First-principles data

r2SCAN+rVV10 gives brookite TiO2(210) (Pbca, free-standing slab, 3 cation layers) (indices based on a 9.2 × 5.4 × 5.1 Å unit cell, bare surfaces) (remark: not checked against measurements; the k-mesh can miss a band edge) a two-surface average ionization energy (IE) of 7.66 eV, an electron affinity averaged over both surfaces of 4.71 eV and a calculated energy gap (counting any surface states) of 3.0 eV. r2SCAN+rVV10 predicts that a free-standing (-101) film of 8 cation layers cut from monoclinic (P21/c) Hf0.5Zr0.5O2 (Hf and Zr in alternate planes, at -1.5% biaxial strain, bare) (remark: not checked against measurements; the k-mesh can miss a band edge) has a two-surface average ionization energy (IE) of 6.65 eV, an electron affinity averaged over both surfaces of 2.50 eV and a calculated energy gap (counting any surface states) of 4.2 eV. HSE06 on r2SCAN+rVV10 geometries gives a freestanding (100)-oriented antipolar Pbca HfO2 thin film with a thickness of 6 cation layers (indexed in a 10.0 × 5.2 × 5.0 Å basis, double-sided NH3 adsorption, 2 per side per 26 Å² cell) (remark: this method missed its lab check; sensitive to the arrangement of H; the k-mesh can miss a band edge) an average bulk-referenced IP of the two surfaces of 6.10 eV. r2SCAN+rVV10 predicts that a free-standing (0001) film of 6 cation layers cut from α (corundum, R-3c) Ga2O3 (indexed on a 5.0 × 5.0 × 13.4 Å cell, bare) (remark: not checked against measurements; the k-mesh can miss a band edge) has a two-surface average ionization energy (IE) of 7.10 eV, an electron affinity averaged over both surfaces of 3.59 eV and a calculated energy gap (counting any surface states) of 3.5 eV.